DFT-r2SCAN gives an O atom (bonded to 1 In and 3 Zn; 3.93 Å from the defect) at interstitial H (charge -1; as a hydroxyl; nearest metals Ga at 2.3 Å, Ga at 2.3 Å, Zn at 2.4 Å, Zn at 2.5 Å and In at 3.2 Å) in amorphous InGaZnO₄ cooled from the melt at 270 K/ps (remark: such values missed their lab check; a learned potential made the glass; metals trap two of the electrons, and in HSE06 such forms are almost never as stable as charge +1; includes a lasting rearrangement of the glass) a quadrupole coupling C_Q of ¹⁷O of 2.64 MHz and a field-gradient asymmetry η of 0.47.